With r2SCAN meta-GGA, we obtain for MgIr3 in Imm2 (-1.5% biaxial strain in the (001) plane) (remark: without LO-TO splitting) an ω_max(Γ) of 361 1/cm.
With GW (G0W0 from r2SCAN), we obtain for magnesium cyanamide in R-3m, no. 166 (-1% uniaxial strain along [0001]) a theoretical band gap of 6.42 eV.